DFT results

compound & space group & system & functional & remark & surface formation energy [J/m^2] \\
\hline
Mg$_{2}$PRu$_{2}$(100) slab & P4/mbm & 9.0 Å film & HSEsol & doubtful: it includes the strain energy of another functional's geometry & 2.1 \\
Au$_{2}$EuGe$_{2}$(100) slab & I4/mmm & 8.8 Å film & r²SCAN & doubtful: it includes the strain energy of another functional's geometry & 0.9 \\
HfTiN2 & P63/mmc & (11-20) surface, 6.1 Å film & PET-OMAD-S (machine-learned potential) & - & 2.6 \\
C$_{3}$N$_{2}$Ti$_{6}$(110) slab & C2/m & 4.3 Å film & PET-OMat-S (machine-learned potential) & - & 2.5 \\
AuC$_{2}$Cs(110) slab & P4/mmm & 6.7 Å film & HSEsol & doubtful: it includes the strain energy of another functional's geometry & 0.1 \\
Hf$_{3}$MoRu$_{2}$(110) slab & P4/mmm & 6.8 Å film & optB88-vdW & doubtful: it includes the strain energy of another functional's geometry & 2.5 \\
IrF3 & R-3c & (11-20) surface, 12.4 Å film & r²SCAN & - & 1.4 \\
SnSiO4 & Cmmm & (010) surface, 12.9 Å film & GGA-PBEsol & - & 1.2 \\
CdS(010) slab & Pmmn & 12.7 Å film & GGA-PBEsol & - & 0.3 \\
Ag$_{2}$Se$_{3}$Si(100) slab & Cmc2$_{1}$ & 12.0 Å film & SevenNet-l3i5 (machine-learned potential) & - & 0.1 \\
Mg2PdAu8 & C2/m & (110) surface, 7.8 Å film & r²SCAN & - & 1.2 \\
Ag3AuS2 & Ibam & (010) surface, 6.3 Å film & r2SCAN+D3(BJ)-ATM & - & 0.4 \\
CoMg$_{2}$Sc$_{2}$(001) slab & I4/mmm & 10.0 Å film & LDA & doubtful: it includes the strain energy of another functional's geometry & 0.8 \\
AuBi(001) slab & Fddd & 11.6 Å film & HSE06 & doubtful: it includes the strain energy of another functional's geometry & 0.3 \\
Al$_{4}$Co$_{5}$W(101) slab & P4/mmm & 10.9 Å film & PET-OMat-S (machine-learned potential) & - & 2.7 \\
KLuO$_{2}$(11-20) slab & R-3m & 10.1 Å film & HSE06 & - & 1.2 \\